DFT results

Calculations on Ag2SnSe2Te in No. 36 with GAM yield a calculated electronic band gap of 0.18 eV.

With DFT-LDA, we obtain for C6H6N2OS2 in P21 (remark: doubtful) a m_e* of 7.37 m0.

With HSE06+D3(BJ), we obtain for HgAlBr4 in No. 2 a m_e* of 1.18 m0.

Calculations on Fe6CoSi in No. 123 with SevenNet-0 (machine-learned potential) yield a Hill-averaged shear modulus G_H of 41.38 GPa, a VRH Young's modulus of 109.7 GPa, a single-crystal elastic constant C11 of 258.6 GPa, a single-crystal elastic constant C12 of 60.90 GPa, a single-crystal elastic constant C13 of 106.7 GPa and a single-crystal elastic constant C33 of 89.31 GPa.

With DD-RSH-CAM, we obtain for LaInWO6 in No. 149 a calculated direct gap E_g,dir of 5.237 eV.

Calculations on ScMnSn in No. 62 with PET-OMat-S (machine-learned potential) yield a bulk modulus of 64 GPa.

With r2SCAN meta-GGA, we obtain for Rb2SnH5F in I4mm a threshold energy for strong absorption (10 per micrometer) of 4.993 eV, a reflectance at 589 nm of 7.303 %, a RI at 589 nm of 1.741, an imaginary refractive index (589 nm) of 0.000, a RI at 193 nm of 2.239 and an imaginary refractive index (193 nm) of 0.792.

With PET-OMat-S+D3(BJ) (machine-learned potential), we obtain for InGa7Te3Se5 in No. 156 a single-crystal elastic constant C44 of 9.39 GPa and a VRH Poisson's ratio of 0.255.